First-principles data

Formula; Space group; Case; Theory; Remark; Result
NiPtSb2; P-3m1; -; r2SCAN; -; average volume per atom 19.0 Å^3/atom
tetragonal Y3Zn2In; #123; -; GAM; without LO-TO splitting; ω_max(Γ) 169 cm^-1
NbNi5; F-43m; at 6 GPa; PBEsol; without LO-TO splitting; ω_max(Γ) 481 cm^-1
rhombohedral RaAl2Br6; #146; -; rev-vdW-DF2; -; average volume per atom 36.4 Å^3/atom